Simulation summary

Task: estimate the DFT-r2SCAN result for TiNi2Al5 (#123).
Answer: theoretical density 4.54 g/cc, energy relative to competing phases 57 meV atom⁻¹, crystal binding energy relative to isolated atoms 4.51 eV atom⁻¹ and electronic DOS g(EF) 0.54 per eV per atom

Experimentally, K2CO3 (P21/c) has a density of 2.43 g/cm³ (298 K).
Task: estimate the DFT-r2SCAN result for β-K2CO3 (#15).
Answer: theoretical density 2.47 g/cc and crystal binding energy relative to isolated atoms 4.89 eV atom⁻¹

Q: What does DFT-PBE give for SrPtGe (#62)?
A: The theoretical density is 8.91 g/cc, the energy relative to competing phases is 106 meV atom⁻¹, the crystal binding energy relative to isolated atoms is 4.42 eV atom⁻¹ and the electronic DOS g(EF) is 0.52 per eV per atom.

Task: estimate the DFT-PBE result for Nb5C4S (#160).
Answer: theoretical density 6.76 g/cc, energy relative to competing phases 48 meV atom⁻¹, crystal binding energy relative to isolated atoms 7.58 eV atom⁻¹ and electronic DOS g(EF) 0.25 per eV per atom

Q: What does DFT-r2SCAN give for U2Pt2Sn (#127) (non-spin-polarized)?
A: The theoretical density is 15.32 g/cc, the crystal binding energy relative to isolated atoms is 5.61 eV atom⁻¹ and the electronic DOS g(EF) is 1.825 per eV per atom.

Q: What does DFT-r2SCAN give for Sc2TcO5 (Cmcm)?
A: The theoretical density is 4.31 g/cc, the energy relative to competing phases is 63 meV atom⁻¹ and the crystal binding energy relative to isolated atoms is 6.54 eV atom⁻¹.

Q: What does DFT-PBE give for CrCoGe (#194)?
A: The theoretical density is 8.12 g/cc, the energy relative to competing phases is 25 meV atom⁻¹, the crystal binding energy relative to isolated atoms is 4.41 eV atom⁻¹ and the electronic DOS g(EF) is 0.87 per eV per atom.

Task: estimate the DFT-r2SCAN result for Sr3Fe2RuO8 (#123).
Answer: theoretical density 5.66 g/cc, crystal binding energy relative to isolated atoms 5.36 eV atom⁻¹ and electronic DOS g(EF) 0.195 per eV per atom

Task: estimate the r2SCAN+U result for tavorite-type Fe(SO4)(OH).
Answer: theoretical density 3.19 g/cc and energy relative to competing phases -11 meV atom⁻¹

Task: estimate the DFT-r2SCAN result for Zr6AuPb (#200).
Answer: theoretical density 9.06 g/cc, energy relative to competing phases -9 meV atom⁻¹, crystal binding energy relative to isolated atoms 5.37 eV atom⁻¹ and electronic DOS g(EF) 0.39 per eV per atom

Q: What does DFT-PBE give for SrBeSi (#194)?
A: The theoretical density is 3.20 g/cc, the crystal binding energy relative to isolated atoms is 3.57 eV atom⁻¹ and the electronic DOS g(EF) is 0.30 per eV per atom.

Task: estimate the r2SCAN+U result for Li3Cr2O5 (P1).
Answer: theoretical density 4.04 g/cc